At the HSE06 on r2SCAN geometries level, an O atom (bonded to 1 In, 1 Ga and 1 Zn; to 2 In, 1 Ga and 1 Zn without the defect; 3.03 Å from the defect) at interstitial H (charge +1; as a hydroxyl; nearest metals Ga at 2.4 Å, In at 2.6 Å, Zn at 2.9 Å, In at 3.1 Å and In at 3.2 Å) in amorphous 5:1:6 indium-gallium-zinc oxide (remark: such values missed their lab check; a learned potential made the glass) shows a NQCC C_Q for ¹⁷O of -3.87 MHz. According to HSE06 on r2SCAN geometries, an O atom (bonded to 1 Ga and 2 Zn; 2.84 Å from the defect) at an O vacancy holding two H (charge 0; as two H on metals; the missing O was bonded to 2 Ga and 1 Zn; nearest metals Ga at 1.8 Å, Ga at 1.9 Å, Zn at 2.4 Å, Zn at 2.6 Å and Ga at 3.4 Å) in Ga-Zn-O in the amorphous phase (Ga:Zn at. ratio 1:1) (remark: such values missed their lab check; a learned potential made the glass; includes a lasting rearrangement of the glass; the sign means little, as η is near 1) has a NQCC C_Q for ¹⁷O of 4.52 MHz. At the r2SCAN meta-GGA level, an O atom (bonded to 1 In and 2 Ga; 2.27 Å from the defect) at interstitial H (charge +1; as a hydroxyl; nearest metals Ga at 2.4 Å, Zn at 2.5 Å, Ga at 2.8 Å, Zn at 2.9 Å and Ga at 3.1 Å) in amorphous 3:2:1 indium-gallium-zinc oxide (remark: such values missed their lab check; a learned potential made the glass) shows a NQCC C_Q for ¹⁷O of 4.50 MHz and a quadrupolar asymmetry parameter η_Q of 0.27. At the HSE06 on r2SCAN geometries level, an O atom (neighbours Ga at 1.85 Å (which has 5 O), Zn at 1.89 Å (4 O), Ga at 1.90 Å (5 O); 3.61 Å from the defect) at interstitial H (charge -1; as H on metal; nearest metals Zn at 1.7 Å, Ga at 1.7 Å, Zn at 2.7 Å, Zn at 3.0 Å and Zn at 3.1 Å) in Ga-Zn-O in the amorphous phase (Ga:Zn at. ratio 1:2) (remark: such values missed their lab check; a learned potential made the glass; usually not the lowest form at this charge) shows a NQCC C_Q for ¹⁷O of 4.01 MHz and a quadrupolar asymmetry parameter η_Q of 0.69. According to r2SCAN with semicore states, an O atom (bonded to 3 Ga and 1 Zn at 1.83 to 2.24 Å) in amorphous 1:4:1 indium-gallium-zinc oxide (defect-free, melt-quenched sample 8) (remark: such values missed their lab check; a learned potential made the glass) has a NQCC C_Q for ¹⁷O of -2.88 MHz. At the r2SCAN meta-GGA level, an O atom (bonded to 1 In and 3 Zn; 2.91 Å from the defect) at an O vacancy with one H 2.7 Å away (charge -1; as H on metal; the missing O was bonded to 4 Zn; the metals nearest to the vacant site are Zn at 1.6 Å, Zn at 1.7 Å, Zn at 1.7 Å, Zn at 2.8 Å and Zn at 3.1 Å) in In-Zn-O in the amorphous phase (In:Zn at. ratio 1:5) (remark: such values missed their lab check; a learned potential made the glass; metals trap two of the electrons, and in HSE06 such forms are almost never as stable as charge +1) shows a NQCC C_Q for ¹⁷O of 5.28 MHz and a quadrupolar asymmetry parameter η_Q of 0.44. According to r2SCAN meta-GGA, an O atom (bonded to 2 In and 1 Ga; 3.61 Å from the defect) at an O vacancy (charge +2; the missing O was bonded to 1 In and 2 Ga; nearest metals Ga at 2.2 Å, Ga at 2.3 Å, In at 2.5 Å, Ga at 2.8 Å and Ga at 3.6 Å) in In-Ga-O in the amorphous phase (In:Ga at. ratio 1:1) (remark: such values missed their lab check; a learned potential made the glass) has a NQCC C_Q for ¹⁷O of 3.94 MHz and a quadrupolar asymmetry parameter η_Q of 0.64. According to LAK on r2SCAN geometries, an O atom (bonded to 4 In at 2.05 to 2.51 Å) in amorphous 4:1:1 indium-gallium-zinc oxide (defect-free, melt-quenched sample 7) (remark: such values missed their lab check; a learned potential made the glass) has a NQCC C_Q for ¹⁷O of 2.42 MHz.